Zn4Ta2O9 (zinc tantalum oxide) (P-3c1) ((0001) plane strained biaxially by -1%) was studied in LDA, where its calculated bandgap energy equals 3.1 eV.
Within MS2, HfZrTi2O8 (hafnium zirconium titanium oxide) (Cmm2) (uniaxial strain ε = +1% along [100]) is found to have a calculated bandgap energy of 2.7 eV.